Computed values

We ran DFT-PBE on ordered MnSe0.5Te0.5 (#187) (-1.2% biaxial strain in the (0001) plane) and found that its net spin moment is 0.00 μ_B/atom.
We ran DFT-PBEsol on CoCu2Pt2 (#160) (+3% uniaxial strain along [11-20]) and found that its net spin moment is 0.40 μ_B/atom.
When B4FeNi3 (#8) (+2.25% shear strain between [010] and [001]) is calculated with DFT-PBEsol, the net spin moment is 0.05 μ_B/atom.
When Fe9Ni3O16 (#25) is calculated with PBE+U, the net spin moment is 0.07 μ_B/atom.